compound	system	functional	remark	stable charge with the Fermi level at the VBM of GaN [e]	stable charge with the Fermi level at the CBM of GaN [e]
O vacancy near the interface of a SiO₂ layer on the polar faces of GaN	interface 2 between GaN (N face, (0001̄)) and amorphous SiO₂, 4.8 Å into the SiO₂, 2 Si nearest neighbours	DFT (r2SCAN)	one site in one model; shallow levels aren't counted; a nearby site is lower; a lower state of another sort isn't counted	2	0.00
H interstitial near the Al₂O₃/GaN(0001) interface	Ga-face (0001) GaN/amorphous Al₂O₃ interface 1, 3.7 Å on the a-Al₂O₃ side, bonded to 1 O in charge state +1, to 2 Al in charge state -1	HISS	one site in one model; shallow levels aren't counted; its depth differs with its charge	1	-1